Simulation summary

P1 S1 Sc1 Se3 (P-1), V_S center by DD-RSH-CAM (remark: further charges may be stable) -> E(2+/0) - E_VBM 0.51 eV, E_CBM - E(2+/0) 1.83 eV
Ge1 Sc2 Te4 (C2/m), Te_Ge center by r²SCAN+rVV10 with HSE06 band edges (remark: further charges may be stable) -> zero-phonon energy for hole capture at a centre of charge +1 0.42 eV, relaxation energy E_rel (hole capture, initial charge +1) 0.23 eV, average phonon energy for hole capture in charge state +1 18 meV, lower limit on the Huang–Rhys factor for hole capture by a center of charge +1 12.6, classical barrier for nonradiative hole capture in charge state +1 0.04 eV
ordered Hf0.5Zr0.5O2 (Pc), V_O–V_Zr complex, ordered alloy structure by PBE0 -> E(2-/3-) - E_VBM 5.43 eV, E(3-/4-) - E_VBM 5.76 eV
stannite Cu2CdSiTe4 (I-42m), Si on Cu's site by hybrid DFT (HSE06) -> E(3+/+) - E_VBM 0.05 eV, E_CBM - E(3+/+) 1.24 eV, E(+/0) - E_VBM 1.07 eV, donor ionization energy (+/0) 0.22 eV